Simulation summary

HfZr<sub>5</sub>Ti<sub>4</sub>Si<sub>6</sub> (space group Amm2, no. 38), +3% biaxial strain in the (001) plane by DFT (PBE) -> density of states within about 0.4 eV of the Fermi energy 0.666 states/eV per atom, elastic strain energy 24.42 meV per atom, average in-plane normal stress (+ tensile, − compressive) 7.496 GPa
Mo<sub>6</sub>InS<sub>8</sub> (space group R-3, no. 148), -0.75% biaxial strain in the (0001) plane by RPBE (remark: doubtful) -> density of states within about 0.4 eV of the Fermi energy 0.522 states/eV per atom